Computed values

According to ωB97M-V//ωB97X-D3(BJ), gaseous ZrBr (name: zirconium monobromide) (remark: a ground state's spin is unsure) has a Zr 4d share of the orbital emptied by vertical ionization of 91 %, a share of the orbital emptied by vertical ionization that lies outside the free atoms' occupied shells of 6 % and a root-mean-square radius of the orbital emptied by vertical ionization of 1.4 Å.

At the ωB97M-V//ωB97X-D3(BJ) level, gaseous ZrCl2(NH2) (name: amidodichlorozirconium) shows a Zr 4d share of the orbital emptied by vertical ionization of 69 %, a Zr 5s share of the orbital emptied by vertical ionization of 26 % and a root-mean-square radius of the orbital emptied by vertical ionization of 1.6 Å.

At the ωB97M-V//ωB97X-D3(BJ) level, gaseous ZrCl(OEt) (name: chloro(ethoxo)zirconium) (remark: a ground state's spin is unsure; not a one-electron transition, so may not be a spectrum's first strong band) shows a Zr 4d share of the orbital emptied by vertical ionization of 75 %, a Zr 5s share of the orbital emptied by vertical ionization of 17 %, a share of the orbital emptied by vertical ionization that lies outside the free atoms' occupied shells of 6 % and a root-mean-square radius of the orbital emptied by vertical ionization of 1.5 Å.

At the ωB97M-V//ωB97X-D3(BJ) level, gaseous ZrH2F (name: fluorodihydridozirconium) shows a Zr 4d share of the orbital emptied by vertical ionization of 68 %, a Zr 5s share of the orbital emptied by vertical ionization of 26 %, a share of the orbital emptied by vertical ionization that lies outside the free atoms' occupied shells of 6 % and a root-mean-square radius of the orbital emptied by vertical ionization of 1.5 Å.

According to ωB97M-V//ωB97X-D3(BJ), gaseous Zr(NH2)(NMe2)2 (name: amidobis(dimethylamido)zirconium) has a Zr 4d share of the orbital emptied by vertical ionization of 65 %, a Zr 5s share of the orbital emptied by vertical ionization of 31 % and a root-mean-square radius of the orbital emptied by vertical ionization of 1.8 Å.

According to ωB97M-V//ωB97X-D3(BJ), gaseous Zr(SH)3 (name: tris(sulfanyl)zirconium) has a Zr 4d share of the orbital emptied by vertical ionization of 72 %, a Zr 5s share of the orbital emptied by vertical ionization of 21 % and a root-mean-square radius of the orbital emptied by vertical ionization of 1.6 Å.